Simulation summary

* Ga2 O8 Sb1 Ta1 (space group Cmmm, No. 65), (010) slab, 2 O termination above Ga$_2$TaSbO$_4$, from the bulk band edges: r2SCAN EA 5.3 eV
* Si1 Te2 (space group I-42d, No. 122), (101) slab, a half-occupied layer of Te termination above Te and Si, from the bulk band edges: r2SCAN+rVV10 EA 4.5 eV